Computed values

| Compound | Space group | Method | Density of states within about 0.2 eV of the Fermi level [states/eV per atom] | Spin polarisation near the Fermi level [%] | Largest spin moment on one atom [μB] | expt. |
|---|---|---|---|---|---|---|
| trigonal RuCo₂NiAl₂ | P3m1 | HSE03 | 0.311 | -29.69 | 1.545 | - |
| hexagonal URhAl | P6̄2m | N12 | 1.679 | 54.22 | 1.929 | ordered moment = 0.94 μB (ZrNiAl type, for U, polarized neutron diffraction) |